Relaxed structures from a DFT study of CO adsorbed on hydroxylated α-Al2O3(0001), with 5.1 terminal OH and 5.1 bridging OH per nm²

They can include metastable forms and reference structures, such as a clean host or a free molecule. Learned potentials proposed many of the starting structures, and made any amorphous part.

A slab (Al56CH28O99), relaxed in r2SCAN+rVV10 with the first 56 atoms held:
184
Lattice="12.5758 0 0 -6.2879 10.891 0 0 0 29" pbc="T T F"
H 12.078 0.426 5.001
H 7.579 1.984 5.002
H 3.086 3.545 5.004
H -1.402 5.098 5.001
H 6.686 6.653 5.001
H 2.189 8.203 5
H -2.3 9.76 5
O 7.993 1.371 5.608
O 3.509 2.935 5.607
O -0.982 4.489 5.608
O 7.103 6.043 5.608
O 2.608 7.595 5.608
O -1.886 9.149 5.608
O 6.199 10.703 5.608
H 1.772 1.181 7.071
H 9.855 2.739 7.071
H 5.361 4.297 7.069
H 0.868 5.855 7.068
H -3.622 7.409 7.069
H 4.464 8.963 7.069
H -0.028 10.52 7.068
Al 7.934 1.521 7.303
Al 3.443 3.078 7.303
Al -1.048 4.633 7.303
Al 7.036 6.189 7.303
Al 2.545 7.744 7.303
Al -1.947 9.3 7.302
Al 6.138 10.855 7.303
O 1.209 1.086 7.858
O 9.293 2.642 7.858
O 4.803 4.198 7.859
O 0.311 5.755 7.858
O -4.18 7.31 7.858
O 3.904 8.866 7.857
O -0.588 10.422 7.856
O 10.981 0.625 8.012
O 3.784 1.529 8.037
O 6.489 2.181 8.012
O -0.707 3.085 8.038
O 1.997 3.737 8.011
O 7.378 4.64 8.038
O -2.493 5.293 8.012
O 2.887 6.196 8.038
O 5.591 6.848 8.012
O -1.605 7.752 8.038
O 1.1 8.405 8.012
O 6.479 9.307 8.038
O -3.392 9.96 8.012
O 1.988 10.864 8.038
Al 5.336 1.127 8.858
Al 0.845 2.683 8.858
Al 8.929 4.239 8.858
Al 4.438 5.795 8.858
Al -0.054 7.351 8.858
Al -4.545 8.906 8.858
Al 3.539 10.462 8.858
Al 2.732 0.52 9.203
Al 10.817 2.076 9.204
Al 6.326 3.632 9.203
Al 1.834 5.188 9.201
Al -2.658 6.744 9.202
Al 5.427 8.301 9.203
Al 0.935 9.856 9.202
O 4.305 0.079 10.096
O 6.747 0.548 10.129
O 9.608 0.964 10.143
O -0.188 1.636 10.1
O 2.253 2.104 10.127
O 5.117 2.52 10.139
O 7.899 3.19 10.101
O 10.339 3.659 10.13
O 0.624 4.075 10.141
O 3.406 4.746 10.097
O 5.848 5.216 10.129
O 8.709 5.631 10.14
O -1.086 6.303 10.097
O 1.355 6.771 10.125
O 4.217 7.188 10.139
O 6.998 7.86 10.099
O -3.137 8.328 10.127
O -0.275 8.744 10.138
O 2.508 9.416 10.096
O 4.95 9.885 10.131
O -4.766 10.299 10.141
Al 2.678 7.785 10.949
Al 12.561 0.006 10.96
Al 8.071 1.558 10.958
Al 3.578 3.115 10.951
Al -0.915 4.672 10.955
Al 7.172 6.228 10.953
Al -1.812 9.339 10.952
Al 5.408 1.03 11.461
Al 0.911 2.588 11.463
Al 9 4.138 11.464
Al 4.508 5.699 11.46
Al 0.014 7.254 11.459
Al -4.478 8.812 11.461
Al 3.611 10.368 11.463
O 8.361 0.072 12.278
O 11.219 0.489 12.3
O 1.087 0.956 12.316
O 3.87 1.627 12.27
O 6.731 2.044 12.288
O 9.176 2.51 12.333
O -0.628 3.182 12.281
O 2.238 3.6 12.287
O 4.681 4.069 12.318
O 7.46 4.739 12.275
O -2.255 5.155 12.289
O 0.186 5.624 12.316
O 2.968 6.292 12.274
O 5.83 6.713 12.289
O 8.271 7.181 12.317
O -1.525 7.85 12.273
O 1.338 8.264 12.278
O 3.784 8.736 12.316
O 6.561 9.409 12.283
O -3.152 9.824 12.285
O -0.709 10.29 12.318
Al 2.66 0.514 13.211
Al 10.748 2.068 13.244
Al 6.253 3.627 13.216
Al 1.756 5.183 13.217
Al -2.733 6.74 13.216
Al 5.352 8.298 13.223
Al 0.863 9.845 13.22
Al 3.654 3.023 13.548
Al 2.746 7.685 13.542
Al 8.14 1.463 13.559
Al -0.851 4.579 13.552
Al 7.237 6.136 13.55
Al -1.743 9.244 13.551
Al -6.235 10.81 13.564
O 6.983 0.412 14.406
O 9.683 1.054 14.408
O 2.505 1.964 14.393
O 5.2 2.615 14.378
O -2.002 3.532 14.422
O 0.701 4.176 14.374
O 6.085 5.082 14.404
O 8.787 5.732 14.374
O 1.595 6.637 14.402
O 4.293 7.287 14.378
O -2.898 8.194 14.403
O -0.197 8.835 14.378
O 5.19 9.755 14.423
O -4.681 10.397 14.38
O 2.364 9.28 14.517
O -0.3 1.516 14.566
O 7.771 3.06 14.566
O 3.282 4.612 14.569
O -1.214 6.175 14.557
O 6.871 7.729 14.563
O -2.107 10.837 14.559
Al 5.537 1.068 15.115
Al 1.067 2.632 15.097
Al 9.122 4.19 15.12
Al 4.639 5.74 15.115
Al 0.149 7.291 15.115
Al -4.343 8.85 15.115
Al 3.724 10.382 15.115
H 7.204 2.966 15.35
H -1.769 6.078 15.349
H 1.848 9.179 15.335
H -2.668 10.736 15.346
H -0.82 1.432 15.402
H 2.733 4.495 15.364
H 6.323 7.62 15.359
O 5.468 1.215 16.811
O 1.139 2.835 16.794
O 9.019 4.374 16.808
O 4.594 5.907 16.81
O 0.071 7.413 16.811
O -4.406 8.995 16.811
O 3.475 10.311 16.808
C 11.173 1.672 17.239
H 5.882 0.594 17.41
H 1.663 2.26 17.352
H 5.022 5.301 17.413
H 0.505 6.804 17.408
H -3.987 8.381 17.412
H 3.845 9.621 17.359
H 9.367 3.796 17.483
O 10.873 1.966 18.284

A slab (Al56CH28O99), relaxed in r2SCAN+rVV10 with the first 56 atoms held:
184
Lattice="12.5758 0 0 -6.2879 10.891 0 0 0 29" pbc="T T F"
H 12.078 0.426 5.001
H 7.579 1.984 5.002
H 3.086 3.545 5.004
H -1.402 5.098 5.001
H 6.686 6.653 5.001
H 2.189 8.203 5
H -2.3 9.76 5
O 7.993 1.371 5.608
O 3.509 2.935 5.607
O -0.982 4.489 5.608
O 7.103 6.043 5.608
O 2.608 7.595 5.608
O -1.886 9.149 5.608
O 6.199 10.703 5.608
H 1.772 1.181 7.071
H 9.855 2.739 7.071
H 5.361 4.297 7.069
H 0.868 5.855 7.068
H -3.622 7.409 7.069
H 4.464 8.963 7.069
H -0.028 10.52 7.068
Al 7.934 1.521 7.303
Al 3.443 3.078 7.303
Al -1.048 4.633 7.303
Al 7.036 6.189 7.303
Al 2.545 7.744 7.303
Al -1.947 9.3 7.302
Al 6.138 10.855 7.303
O 1.209 1.086 7.858
O 9.293 2.642 7.858
O 4.803 4.198 7.859
O 0.311 5.755 7.858
O -4.18 7.31 7.858
O 3.904 8.866 7.857
O -0.588 10.422 7.856
O 10.981 0.625 8.012
O 3.784 1.529 8.037
O 6.489 2.181 8.012
O -0.707 3.085 8.038
O 1.997 3.737 8.011
O 7.378 4.64 8.038
O -2.493 5.293 8.012
O 2.887 6.196 8.038
O 5.591 6.848 8.012
O -1.605 7.752 8.038
O 1.1 8.405 8.012
O 6.479 9.307 8.038
O -3.392 9.96 8.012
O 1.988 10.864 8.038
Al 5.336 1.127 8.858
Al 0.845 2.683 8.858
Al 8.929 4.239 8.858
Al 4.438 5.795 8.858
Al -0.054 7.351 8.858
Al -4.545 8.906 8.858
Al 3.539 10.462 8.858
Al 2.732 0.52 9.202
Al 10.817 2.076 9.203
Al 6.325 3.632 9.202
Al 1.834 5.189 9.202
Al -2.657 6.744 9.203
Al 5.427 8.3 9.203
Al 0.936 9.856 9.202
O 4.304 0.079 10.097
O 6.746 0.548 10.127
O 9.607 0.964 10.14
O -0.187 1.635 10.098
O 2.254 2.104 10.128
O 5.116 2.52 10.14
O 7.898 3.191 10.098
O 10.339 3.66 10.129
O 0.624 4.076 10.14
O 3.406 4.747 10.098
O 5.847 5.216 10.129
O 8.709 5.632 10.14
O -1.085 6.303 10.098
O 1.356 6.771 10.129
O 4.217 7.187 10.141
O 6.999 7.858 10.098
O -3.136 8.327 10.128
O -0.274 8.743 10.14
O 2.508 9.414 10.098
O 4.949 9.883 10.129
O -4.765 10.299 10.14
Al 12.56 0.004 10.954
Al 8.069 1.56 10.954
Al 3.577 3.116 10.954
Al -0.914 4.672 10.955
Al 7.171 6.228 10.955
Al 2.679 7.784 10.956
Al -1.812 9.34 10.953
Al 5.405 1.031 11.461
Al 0.914 2.587 11.462
Al 8.999 4.143 11.462
Al 4.507 5.699 11.462
Al 0.016 7.254 11.462
Al -4.476 8.81 11.461
Al 3.609 10.366 11.462
O 8.358 0.07 12.275
O 11.221 0.488 12.288
O 1.086 0.956 12.319
O 3.867 1.626 12.274
O 6.729 2.044 12.287
O 9.171 2.512 12.319
O -0.624 3.182 12.278
O 2.237 3.6 12.288
O 4.68 4.068 12.319
O 7.46 4.738 12.276
O -2.253 5.155 12.289
O 0.189 5.623 12.321
O 2.969 6.294 12.279
O 5.83 6.711 12.289
O 8.273 7.179 12.319
O -1.524 7.85 12.274
O 1.34 8.267 12.288
O 3.781 8.735 12.321
O 6.561 9.405 12.276
O -3.152 9.823 12.287
O -0.711 10.292 12.317
Al 2.658 0.514 13.218
Al 10.742 2.071 13.22
Al 6.252 3.626 13.219
Al 1.759 5.182 13.222
Al -2.731 6.738 13.219
Al 5.353 8.293 13.22
Al 0.86 9.851 13.217
Al 8.139 1.465 13.553
Al 3.648 3.02 13.551
Al -0.844 4.577 13.555
Al 7.241 6.133 13.553
Al 2.748 7.689 13.556
Al -1.743 9.245 13.551
Al -6.234 10.799 13.553
O 6.985 0.413 14.404
O 9.688 1.058 14.378
O 2.495 1.968 14.404
O 5.197 2.614 14.378
O -1.997 3.524 14.407
O 0.705 4.169 14.384
O 6.087 5.08 14.406
O 8.79 5.726 14.379
O 1.594 6.637 14.41
O 4.298 7.282 14.384
O -2.895 8.192 14.405
O -0.193 8.839 14.372
O 5.189 9.747 14.406
O -4.684 10.394 14.379
O -0.313 1.502 14.565
O 7.772 3.059 14.563
O 3.28 4.614 14.56
O -1.21 6.171 14.565
O 6.875 7.727 14.563
O 2.383 9.283 14.567
O -2.109 10.838 14.562
Al 5.54 1.068 15.117
Al 1.049 2.621 15.115
Al 9.132 4.18 15.118
Al 4.64 5.733 15.116
Al 0.147 7.297 15.12
Al -4.34 8.848 15.117
Al 3.743 10.405 15.118
H 11.71 1.395 15.357
H 7.219 2.954 15.355
H 2.728 4.507 15.352
H -1.765 6.07 15.356
H 6.321 7.625 15.355
H 1.825 9.181 15.356
H -2.661 10.734 15.354
O 5.476 1.217 16.81
O 1.002 2.753 16.814
O 9.068 4.328 16.812
O 4.57 5.857 16.815
O 0.067 7.473 16.808
O -4.404 8.996 16.811
O 3.691 10.562 16.812
H 5.885 0.606 17.421
H 1.449 2.138 17.396
H 9.48 3.716 17.42
H 4.985 5.226 17.403
H 0.468 6.884 17.445
H -3.978 8.391 17.417
H 4.11 9.955 17.421
O 1.682 5.475 18.614
C 2.461 4.662 18.67

A slab (Al56CH28O99), relaxed in r2SCAN+rVV10 with the first 56 atoms held:
184
Lattice="12.5758 0 0 -6.2879 10.891 0 0 0 29" pbc="T T F"
H 12.078 0.426 5.001
H 7.579 1.984 5.002
H 3.086 3.545 5.004
H -1.402 5.098 5.001
H 6.686 6.653 5.001
H 2.189 8.203 5
H -2.3 9.76 5
O 7.993 1.371 5.608
O 3.509 2.935 5.607
O -0.982 4.489 5.608
O 7.103 6.043 5.608
O 2.608 7.595 5.608
O -1.886 9.149 5.608
O 6.199 10.703 5.608
H 1.772 1.181 7.071
H 9.855 2.739 7.071
H 5.361 4.297 7.069
H 0.868 5.855 7.068
H -3.622 7.409 7.069
H 4.464 8.963 7.069
H -0.028 10.52 7.068
Al 7.934 1.521 7.303
Al 3.443 3.078 7.303
Al -1.048 4.633 7.303
Al 7.036 6.189 7.303
Al 2.545 7.744 7.303
Al -1.947 9.3 7.302
Al 6.138 10.855 7.303
O 1.209 1.086 7.858
O 9.293 2.642 7.858
O 4.803 4.198 7.859
O 0.311 5.755 7.858
O -4.18 7.31 7.858
O 3.904 8.866 7.857
O -0.588 10.422 7.856
O 10.981 0.625 8.012
O 3.784 1.529 8.037
O 6.489 2.181 8.012
O -0.707 3.085 8.038
O 1.997 3.737 8.011
O 7.378 4.64 8.038
O -2.493 5.293 8.012
O 2.887 6.196 8.038
O 5.591 6.848 8.012
O -1.605 7.752 8.038
O 1.1 8.405 8.012
O 6.479 9.307 8.038
O -3.392 9.96 8.012
O 1.988 10.864 8.038
Al 5.336 1.127 8.858
Al 0.845 2.683 8.858
Al 8.929 4.239 8.858
Al 4.438 5.795 8.858
Al -0.054 7.351 8.858
Al -4.545 8.906 8.858
Al 3.539 10.462 8.858
Al 2.732 0.521 9.203
Al 10.817 2.076 9.203
Al 6.325 3.632 9.203
Al 1.834 5.188 9.202
Al -2.658 6.744 9.202
Al 5.427 8.3 9.203
Al 0.936 9.856 9.202
O 4.304 0.08 10.098
O 6.745 0.548 10.128
O 9.607 0.964 10.14
O -0.186 1.635 10.098
O 2.255 2.104 10.129
O 5.115 2.52 10.141
O 7.897 3.191 10.098
O 10.338 3.66 10.128
O 0.625 4.076 10.14
O 3.406 4.747 10.098
O 5.847 5.216 10.129
O 8.709 5.632 10.14
O -1.085 6.303 10.097
O 1.356 6.772 10.128
O 4.218 7.188 10.14
O 6.999 7.859 10.098
O -3.136 8.328 10.128
O -0.274 8.744 10.14
O 2.508 9.415 10.098
O 4.949 9.883 10.129
O -4.765 10.299 10.14
Al 12.561 0.004 10.955
Al 8.069 1.56 10.954
Al 3.578 3.116 10.956
Al -0.914 4.672 10.953
Al 7.171 6.228 10.954
Al 2.68 7.784 10.954
Al -1.812 9.34 10.953
Al 5.405 1.031 11.462
Al 0.914 2.587 11.462
Al 8.998 4.142 11.461
Al 4.507 5.698 11.462
Al 0.016 7.255 11.461
Al -4.476 8.81 11.462
Al 3.609 10.366 11.462
O 8.358 0.071 12.276
O 11.221 0.488 12.289
O 1.087 0.956 12.321
O 3.867 1.627 12.279
O 6.729 2.044 12.289
O 9.171 2.512 12.319
O -0.625 3.182 12.274
O 2.239 3.599 12.288
O 4.679 4.067 12.321
O 7.46 4.738 12.276
O -2.254 5.155 12.287
O 0.188 5.624 12.317
O 2.969 6.294 12.275
O 5.831 6.711 12.288
O 8.273 7.179 12.319
O -1.523 7.85 12.274
O 1.34 8.268 12.287
O 3.781 8.736 12.319
O 6.562 9.406 12.278
O -3.152 9.823 12.288
O -0.71 10.291 12.319
Al 2.658 0.515 13.222
Al 10.743 2.071 13.219
Al 6.251 3.626 13.22
Al 1.759 5.183 13.217
Al -2.731 6.737 13.219
Al 5.352 8.294 13.22
Al 0.862 9.849 13.219
Al 8.139 1.465 13.553
Al 3.646 3.021 13.556
Al -0.845 4.577 13.551
Al 7.24 6.132 13.553
Al 2.749 7.689 13.553
Al -1.742 9.243 13.551
Al -6.234 10.801 13.555
O 6.986 0.413 14.406
O 9.688 1.059 14.379
O 2.492 1.97 14.41
O 5.197 2.614 14.384
O -1.997 3.525 14.405
O 0.705 4.172 14.373
O 6.087 5.08 14.406
O 8.79 5.726 14.379
O 1.595 6.637 14.404
O 4.298 7.282 14.378
O -2.895 8.191 14.404
O -0.193 8.838 14.378
O 5.189 9.748 14.407
O -4.685 10.393 14.384
O -0.312 1.504 14.565
O 7.773 3.06 14.562
O 3.281 4.615 14.566
O -1.211 6.171 14.561
O 6.873 7.726 14.564
O 2.383 9.283 14.563
O -2.11 10.838 14.559
Al 5.539 1.066 15.116
Al 1.046 2.63 15.12
Al 9.133 4.181 15.117
Al 4.641 5.737 15.118
Al 0.15 7.292 15.117
Al -4.341 8.845 15.115
Al 3.743 10.404 15.118
H 11.71 1.403 15.356
H 7.219 2.958 15.354
H 2.724 4.513 15.356
H -1.763 6.067 15.354
H 6.32 7.62 15.356
H 1.829 9.179 15.355
H -2.662 10.731 15.352
O 5.467 1.188 16.814
O 0.967 2.806 16.807
O 9.068 4.327 16.811
O 4.585 5.892 16.812
O 0.084 7.439 16.81
O -4.389 8.976 16.814
O 3.677 10.552 16.812
H 5.886 0.559 17.402
H 1.368 2.217 17.445
H 9.493 3.721 17.417
H 5.003 5.285 17.421
H 0.494 6.828 17.42
H -3.943 8.361 17.396
H 4.088 9.94 17.42
O 2.583 0.813 18.611
C 3.367 0.004 18.673
